Computed values

## L10 NiFe [P4/mmm]
LAK results
density of states within about 0.2 eV of the Fermi level: 0.606 states/eV per atom
mean Fermi velocity: 5.060 10⁵ m/s
spin polarisation near the Fermi level: -57.88 %
largest spin moment on one atom: 3.024 μB
expt.: Fe0.5Ni0.5 (alloy, Fm-3m): ordered moment 2.54 μB (single crystal, for Fe, 300 K, disordered, neutron scattering)

## HfMoCN [P3m1]
LAK results
remark: doubtful: it includes the strain energy of another functional's geometry
formation energy: -0.68 eV/atom

## CdCuO2 [P4/mmm, No. 123]
GGA-PBE results
bulk modulus: 136 GPa

## Li5CoO4 [Aea2, No. 41]
r²SCAN results
largest spin moment on one atom: 2.930 μB